First-principles data

- Ti4Si6SeS [Amm2]: r2SCAN modulus of elasticity in shear 100 GPa, Young modulus 238 GPa
- Fe2CoNi3 [P4/mmm]: r2SCAN D_calc 8.63 g/cm3, cohesion energy 4.73 eV/atom, density of states at the Fermi level 0.706 per eV per atom
- Zn15Al [P-6m2], face: (0 0 1): r²SCAN+rVV10 mean specific surface energy of the Wulff polyhedron 0.86 J m-2, fractional area of the dominant set of symmetry-equivalent faces on the Wulff polyhedron 37 %, Wulff shape flatness 1.71, crystal elongation from the Wulff construction 1, equilibrium morphology sphericity 0.89, formation energy of a 5-nanometer particle 0.118 eV/atom
- Mn₂Co₃Sb₄ [P4₂/m]: r2SCAN bulk modulus B0 60 GPa